We ran r2SCAN-D4/SMD//B3LYP-D4 on aqueous-phase rupture of the Hf–N linkage in Hf(OH)₃-NH₂, a molecular model of surface-oxidised hafnium nitride, by H₂O₂ whose O–O bond stays unbroken (3 extra explicit H2O, [etchant] = 1 M, incoming ligand coordinates to the metal first) (remark: this method missed its lab check; the change with temperature is unreliable; the metal has fewer neighbors than in many solids, so may react far more easily than its film; the metal may hold too few waters; ωB97M-V's barriers on metals are below measured ones) and found that its base-10 logarithm of the per-bond Eyring rate in s⁻¹ at 80 °C and an etchant concentration of 1 mol L⁻¹ is 5.3.
When the antiphase boundary on (110) in ZnS (zinc sulphide) [#216] (with in-plane displacement from the ideal configuration, normal strain ε⊥ = −3%, including work against constant σ⊥, fault repeat distance 30 Å) is calculated with TASK on r2SCAN geometries (remark: not checked against measurements), the calculated narrowing of the energy gap Eg is 2.273 eV, the valence band maximum relative to that of the perfect crystal is 1.159 eV and the conduction-band-edge shift with respect to the defect-free crystal, ΔE_CBM is -1.114 eV.